| Compound | Space group | Functional | Remark | Result |
|---|---|---|---|---|
| BaSrNiO4 | I4mm | r2SCAN+U | - | spin polarisation at Fermi level 100 % |
| Cs3Y2ScSe6 | C2/m | r2SCAN+rVV10 | - | formation energy -1.98 eV/atom |
| tetragonal Ba2MgCu2 | P4/mbm | DFT-r2SCAN | elastically unstable | density 4.62 g/cm³ |
| monoclinic Ga2VI8 | C2/m | r2SCAN+U+rVV10 | - | calculated band gap 1.76 eV |
| orthorhombic Ba4BiOTe | Cmcm | r2SCAN+rVV10 | - | field gradient Vzz (Bi) 9.00 ×10²¹ V/m²; field gradient's asymmetry (Bi) 0.42; quadrupole coupling size (Bi) 91.9 MHz; highest NQR line (Bi) 15.1 MHz; field gradient Vzz (O) 2.65 ×10²¹ V/m²; field gradient's asymmetry (O) 0.11 |
| tetragonal Y2Au2Al | P4/mbm | DFT-r2SCAN | - | mean Bader charge (Y) 1.75 e; mean Bader charge (Au) -1.79 e; mean Bader charge (Al) 0.08 e |
| orthorhombic Sr3Au4Bi4 | Immm | r2SCAN+rVV10 | - | plasma frequency 3.33 eV; rms Fermi velocity 7.08 ×10⁵ m/s; resistivity times mean free path 35.6 ×10⁻¹⁶ Ω m²; lowest plasma frequency 1.55 eV; highest plasma frequency 4.35 eV; resistivity times mean free path along best axis 21.4 ×10⁻¹⁶ Ω m² |
| monoclinic K3PmY2Se6 | C2/m | DFT-HSE06 | 4f levels left out | calculated least direct gap 3.21 eV |
| rocksalt MnN | - | DFT-r2SCAN | - | net magnetic moment 0.00 μB/atom |
| monoclinic Cu2P3O10 | P2_1/m | DFT-r2SCAN | - | resistivity times mean free path along worst axis 691 ×10⁻¹⁶ Ω m²; spin polarisation of current -100 % |
| Pd3AgAu4 | I4/mmm | DFT-r2SCAN | - | reflectance (450 nm) 50 %; reflectance (550 nm) 57 %; reflectance (633 nm) 62 %; reflectance (650 nm) 63 % |
| C9H10N2S2 | P-1 | DFT-HSE06 | - | calculated band gap 3.07 eV |
| monoclinic KFeSeS | C2 | DFT-HSE06 | - | calculated least direct gap 2.36 eV |
| tetragonal Y2Pd2Pt4B | I4/mmm | DFT-r2SCAN | - | mean Bader charge (Y) 1.84 e; mean Bader charge (Pd) -0.39 e; mean Bader charge (Pt) -0.81 e; mean Bader charge (B) 0.35 e |
| rhombohedral V2Ru3Si2 | R3m | DFT-r2SCAN | - | colour CIELAB (L*) 81; colour CIELAB (a*) 1; colour CIELAB (b*) 0.00; colour CIELAB (C*) 1 |
| Rb2ThSe3 | C2/m | r2SCAN+rVV10 | - | nearest neighbours (Th–Se) 2.94 Å; nearest neighbours (Rb–Se) 3.27 Å |
| Nb2NiTe5 | Cmcm | r2SCAN+rVV10 | - | field gradient Vzz (Ni) -3.79 ×10²¹ V/m²; field gradient's asymmetry (Ni) 0.40; quadrupole coupling size (Ni) 14.8 MHz; highest NQR line (Ni) 7.61 MHz; field gradient Vzz (Nb) -4.44 ×10²¹ V/m²; field gradient's asymmetry (Nb) 0.33 |
| MnPd6Au12 | R-3 | DFT-r2SCAN | - | volume 17.0 Å³/atom |
| trigonal SrCaAg2Bi2 | P-3m1 | r2SCAN+rVV10 | - | nearest neighbours (Ag–Bi) 2.82 Å; nearest neighbours (Ca–Ag) 3.26 Å; nearest neighbours (Sr–Bi) 3.49 Å |
| triclinic La4MgRu2 | P1 | DFT-r2SCAN | - | states at the Fermi level per eV per atom of its element (La 5d) 0.73; states at the Fermi level per eV per atom of its element (La 4f) 0.062; states at the Fermi level per eV per atom of its element (Ru 4d) 0.31 |
| LaAu11Zn | C2/m | DFT-r2SCAN | - | mean Bader charge (La) 1.82 e; mean Bader charge (Au) -0.23 e; mean Bader charge (Zn) 0.66 e |
| tetragonal Fe2ZnAl3 | P4/mmm | DFT-r2SCAN | - | permittivity at 633 nm (ε1) 3.2; permittivity at 633 nm (ε2) 21 |
| tetragonal Sr2LaZn2 | P4/mbm | DFT-r2SCAN | - | permittivity at 633 nm (ε1) -7.9; permittivity at 633 nm (ε2) 16 |
| cubic AuIn5S8 | F-43m | DFT-r2SCAN | - | r2SCAN gap without the coupling 0.15 eV |